First-principles data

A sheet of Sb4S3Se3 [P2/m] (2 layers) was studied in DFT (LDA), where its electron effective mass equals 0.13 m_0.
The (11-20) surface of CuPt-ordered GaAlAs2 [R3m] (4.0 Å film) was studied in DFT-PBEsol, where its CBM depth below vacuum equals 3.78 eV.